Computed values

With PBE+U, we obtain for CsBaVF7 [Cmcm] a formation enthalpy of -3.41 eV per atom.
Calculations on hexagonal PrAuPb [P63/mmc] (on the lattice of PrAuSn) with DFT-PBE yield a mean nearest-neighbour distance of 2.962 Å and an average distance from the Pb site to its 3 nearest neighbors of 2.745 Å.